{"formula": "amorphous SiO2 surface with 4.1 OH groups per nm²", "case": "band of the bend of OH bonded to Si (mixed with the motion of the slab's own bonds; the lower in wavenumber of 2 such; one mode per cell) at the reacting site before the step O-H* + Si(nPr)Cl3 → O-Si(nPr)Cl2* + HCl, 1.5 nm² cell", "xc": "r²SCAN+rVV10", "remark": "such values missed their lab check in r2SCAN+rVV10; one small patch, and a learned potential made the glass; less sure, as it couples to atoms that were held", "ω_harm [cm-1]": 830}
{"formula": "β-Si3N4(0001) with 6.0 NH2 and 6.0 NH per nm²", "case": "band of the scissor of NH2 bonded to Hf and Si (3 modes per cell) at the reacting site after the step N-H* + HfCl4 → N-HfCl3* + HCl, 1.5 nm² cell", "xc": "rev-vdW-DF2", "remark": "such values missed their lab check in r2SCAN+rVV10; the product may have lower forms", "ω_harm (intensity-weighted mean) [cm-1]": 1518}
{"formula": "orthorhombic HfO2", "sg": "Pca21, no. 29", "case": "O monovacancy paired with H in an interstitial position, charge -1, at a 4-fold site of O, C1 symmetry, local vibrational mode: the 2nd highest of 3", "xc": "PBEsol at r²SCAN's lattice", "harmonic vibrational wavenumber [cm-1]": 1384}
{"formula": "hydroxyl-terminated α-Al2O3(0001) (15.3 μ-OH/nm²)", "case": "band of the antisymmetric Ru-C stretch of C bonded to O and Ru (mixed with the skeletal bend at Ru bonded to six C and O; one mode per cell) at the reacting site after the step Ru(chd)(CO)3 → Ru(chd)(CO)2* + CO (chd = 1,3-cyclohexadiene), 1.4 nm² cell", "xc": "r²SCAN+rVV10", "remark": "such values missed their lab check in r2SCAN+rVV10; the product may have lower forms", "ω_harm [cm-1]": 495, "harmonic wavenumber ν̃ of the deuterated analogue (D instead of H) [cm-1]": 490}
{"formula": "pristine Si(001)(2×1)", "case": "band of the As-H stretch of AsH2 bonded to Si (the lower in wavenumber of 2 such; one mode per cell) at the reacting site after the step AsH3(g) → AsH2* + H* (at the two atoms of one dimer (bare Si and bare Sn)), 2.4 nm² cell", "xc": "DFT (PBEsol)", "remark": "the product may have lower forms", "ω_harm [cm-1]": 1950}